When an F atom (bonded to 3 Ta of the surface; one of 2 alike) of reacted WF6 (split into F4W (on Ta) and 2 × F (on Ta)) on Ta(110) (clean surface) (coverage 0.81 per nm²) is calculated with r²SCAN+rVV10 (remark: other products may be lower), the shortest F–Ta bond length to the surface is 2.17 Å, the longest F–Ta(surf) bond length is 2.23 Å and the vertical distance above the highest heavy atom of the adsorbate-free surface is 1.3 Å.